Calculated properties

Compound; Symmetry; Method; Magnetic moment per atom [μ_B/atom]
ZnCu2GeO4; Pc, #7; DFT-r2SCAN; 0.00
LiBa2AuO4; P4/mmm; DFT-r2SCAN; 0.00
SnAg2Br6; P-31m, #162; r2SCAN+rVV10; 0.00
Li4NaI5; Cmc21, #36; r2SCAN+rVV10; 0.00
AuK5O2I2; Pbam, #55; r2SCAN+rVV10; 0.00
Sn2Na2I3Br3; R3, #146; r2SCAN+rVV10; 0.00
CsCl2F; P4/mmm, #123; r2SCAN+rVV10; 0.00
In3Au2PtNa3; P-62m, #189; DFT-PBE; 0.00
InSbTe3; P21/m, #11; r2SCAN+rVV10; 0.00
WNb5; P-3m1, #164; DFT-r2SCAN; 0.00
RhIrTe2; P-3m1; r2SCAN+rVV10; 0.00
Re3VZr2; R-3m, #166; DFT (LDA); 0.00